DFT results

We ran DFT (PBEsol) on Fe4CoPt2Ni (Cm) and found that its density of electronic states g(E) within roughly 0.4 eV on either side of the Fermi level is 0.917 states/eV per atom, its DOS spin polarization near E_F is -30.54 % and its largest single-site spin moment (m_max) is 2.777 Bohr magnetons. When a neutral Ni-site vacancy (V_Ni) in pyrite-type nickel diarsenide (supercell of 24 atoms) is calculated with DFT (r2SCAN), the density of electronic states g(E) within roughly 0.4 eV on either side of the Fermi level is 0.393 states/eV per atom. We ran optB88-vdW on monoclinic B₃N₂As (C2/m) and found that its density of electronic states g(E) within roughly 0.4 eV on either side of the Fermi level is 0.114 states/eV per atom. When cubic Zr₃TaC₄ (Pm3̄m) is calculated with DFT (PBEsol), the density of electronic states g(E) within roughly 0.4 eV on either side of the Fermi level is 0.239 states/eV per atom. When Co8IrAg2Cu (Pm) is calculated with DFT (PBEsol), the density of electronic states g(E) within roughly 0.4 eV on either side of the Fermi level is 1.012 states/eV per atom, the DOS spin polarization near E_F is -48.12 %, the largest single-site spin moment (m_max) is 1.759 Bohr magnetons and the ΔE_mix vs. Pm Co₉Ag₂Cu and Pm Ir₉Ag₂Cu is 1.718 meV per atom. When orthorhombic CoAuIn₂ (Cmmm) is calculated with DFT (LDA), the density of electronic states g(E) within roughly 0.4 eV on either side of the Fermi level is 0.738 states/eV per atom and the DOS spin polarization near E_F is -26.94 %. When a Si dopant on an Al site (Si_Al) (next to 12 Al) in trigonal ZnAl₂ (P3̄m1) (1 of 16 replaced) is calculated with DFT (PBEsol), the density of electronic states g(E) within roughly 0.4 eV on either side of the Fermi level is 0.361 states/eV per atom. We ran WC on a neutral Hf-on-Si antisite (Hf_Si) (next to 6 Hf and 2 Si) in C49 hafnium disilicide (supercell of 30 atoms) and found that its density of electronic states g(E) within roughly 0.4 eV on either side of the Fermi level is 0.272 states/eV per atom. When tetragonal Ba₂IrO₄ (I4/mmm) is calculated with DFT (LDA), the density of electronic states g(E) within roughly 0.4 eV on either side of the Fermi level is 0.424 states/eV per atom. We ran PBE+rVV10L on monoclinic TiTaSi₄ (P2₁/m) and found that its density of electronic states g(E) within roughly 0.4 eV on either side of the Fermi level is 0.415 states/eV per atom. We ran DFT (PBE) on a Ta dopant on a Zr site (Ta_Zr) (site 2 of 2) in orthorhombic ordered Hf₀.₅Zr₀.₅H₂ (Imma) (1 of 4 replaced) and found that its density of electronic states g(E) within roughly 0.4 eV on either side of the Fermi level is 0.276 states/eV per atom. When Pt2GeSi (P21/m) is calculated with DFT (PBEsol), the density of electronic states g(E) within roughly 0.4 eV on either side of the Fermi level is 0.283 states/eV per atom.